DFT results

rubidium yttrium indium iodide (Rb2YInI6) (space group R3) by r²SCAN+rVV10 => stiffness matrix element C15 0.0 GPa
Ag2Al2GeO6 (space group C2/m) by DFT (r2SCAN) => stiffness matrix element C46 -1.0 GPa
cesium potassium manganese bromide (CsKMnBr4) (space group P2_1/m) by r²SCAN+U+rVV10 (remark: elastically unstable) => stiffness matrix element C46 -2.7 GPa
Y4CI5 (space group C2/m) by r²SCAN+rVV10 => stiffness matrix element C44 20.9 GPa, stiffness matrix element C55 19.3 GPa, stiffness matrix element C66 22.5 GPa, stiffness matrix element C15 -1.4 GPa, stiffness matrix element C25 -3.9 GPa, stiffness matrix element C35 -4.2 GPa
W2Ni3Pt4 (space group C2/m) by DFT (r2SCAN) => stiffness matrix element C11 436 GPa, stiffness matrix element C12 239 GPa, stiffness matrix element C13 181 GPa, stiffness matrix element C22 390 GPa, stiffness matrix element C23 235 GPa, stiffness matrix element C33 438 GPa
silver magnesium tin selenide (AgMgSn2Se4) (space group P2/m) by DFT (r2SCAN) => stiffness matrix element C46 6.7 GPa
calcium titanium nitride (CaTiN2) (space group Pna2_1) by DFT (r2SCAN) => stiffness matrix element C11 168 GPa, stiffness matrix element C12 130 GPa, stiffness matrix element C13 82.0 GPa, stiffness matrix element C22 195 GPa, stiffness matrix element C23 102 GPa, stiffness matrix element C33 124 GPa
Ag2PdSnF8 (space group P-1) by DFT (r2SCAN) => stiffness matrix element C45 -7.8 GPa, stiffness matrix element C46 0.0 GPa, stiffness matrix element C56 -4.6 GPa
FePd8Au2 (space group C2/m) by DFT (r2SCAN) => stiffness matrix element C46 -2.2 GPa
Zr-Fe-Al compound Zr2FeAl3 (space group P6_3/mmc) by DFT (r2SCAN) => stiffness matrix element C11 237 GPa, stiffness matrix element C12 62.8 GPa, stiffness matrix element C13 59.1 GPa, stiffness matrix element C33 252 GPa, stiffness matrix element C44 94.7 GPa
Ag-Ga-Al compound Ag2GaAl6 (space group Immm) by DFT (r2SCAN) => stiffness matrix element C44 30.0 GPa, stiffness matrix element C55 24.8 GPa, stiffness matrix element C66 7.9 GPa
Hf-Mn-Fe compound HfMnFe4 (space group F-43m) by DFT (r2SCAN) => stiffness matrix element C11 226 GPa, stiffness matrix element C12 90.5 GPa, stiffness matrix element C44 86.1 GPa
barium zinc phosphide (Ba2ZnP2) (space group Cmc2_1) by r²SCAN+rVV10 => stiffness matrix element C44 21.3 GPa, stiffness matrix element C55 27.5 GPa, stiffness matrix element C66 34.3 GPa
sodium titanium pyrophosphate (NaTiP2O7) (space group P2_1/c) by r²SCAN+U => stiffness matrix element C44 46.4 GPa, stiffness matrix element C55 24.5 GPa, stiffness matrix element C66 45.7 GPa, stiffness matrix element C15 -0.1 GPa, stiffness matrix element C25 -2.2 GPa, stiffness matrix element C35 5.4 GPa
Ni-Pt-Ga compound Ni3Pt2Ga2 (space group C2/m) by DFT (r2SCAN) => stiffness matrix element C46 0.5 GPa
C6H16F4N2Si (space group P2_1) by r²SCAN+rVV10 => stiffness matrix element C11 35.1 GPa, stiffness matrix element C12 7.4 GPa, stiffness matrix element C13 7.3 GPa, stiffness matrix element C22 29.0 GPa, stiffness matrix element C23 9.9 GPa, stiffness matrix element C33 23.8 GPa
Rb2In2(Te4O10)(TeO3)2 (space group P-1) by DFT (r2SCAN) => stiffness matrix element C44 18.0 GPa, stiffness matrix element C55 29.3 GPa, stiffness matrix element C66 13.1 GPa, stiffness matrix element C14 -4.2 GPa, stiffness matrix element C15 0.5 GPa, stiffness matrix element C16 5.2 GPa
C14H14MnN10 (space group P2_1/c) by r²SCAN+rVV10 => stiffness matrix element C44 15.7 GPa, stiffness matrix element C55 16.9 GPa, stiffness matrix element C66 10.7 GPa, stiffness matrix element C15 13.4 GPa, stiffness matrix element C25 11.4 GPa, stiffness matrix element C35 11.1 GPa
lithium rhodium hydride (Li4RhH4) (space group I4/m) by DFT (r2SCAN) => stiffness matrix element C16 -19.0 GPa
La2Pt2Al (space group C2/c) by DFT (r2SCAN) => stiffness matrix element C44 27.1 GPa, stiffness matrix element C55 33.3 GPa, stiffness matrix element C66 38.8 GPa, stiffness matrix element C15 -3.5 GPa, stiffness matrix element C25 3.5 GPa, stiffness matrix element C35 -2.7 GPa
Sr-Ag-Al compound SrAg5Al2 (space group Immm) by DFT (r2SCAN) => stiffness matrix element C44 12.5 GPa, stiffness matrix element C55 34.9 GPa, stiffness matrix element C66 23.5 GPa
C11H8BrNO3 (space group P-1) by r²SCAN+rVV10 => stiffness matrix element C24 -8.4 GPa, stiffness matrix element C25 -2.7 GPa, stiffness matrix element C26 5.4 GPa, stiffness matrix element C34 1.7 GPa, stiffness matrix element C35 -3.5 GPa, stiffness matrix element C36 -0.1 GPa
Mg-Nb-Pd compound Mg4NbPd5 (space group P4/mmm) by DFT (r2SCAN) => stiffness matrix element C11 201 GPa, stiffness matrix element C12 66.0 GPa, stiffness matrix element C13 99.0 GPa, stiffness matrix element C33 149 GPa, stiffness matrix element C44 75.3 GPa, stiffness matrix element C66 47.2 GPa
yttrium silicide (Y5Si4) (space group P2_1/c) by DFT (r2SCAN) => stiffness matrix element C11 153 GPa, stiffness matrix element C12 48.4 GPa, stiffness matrix element C13 54.8 GPa, stiffness matrix element C22 147 GPa, stiffness matrix element C23 49.9 GPa, stiffness matrix element C33 101 GPa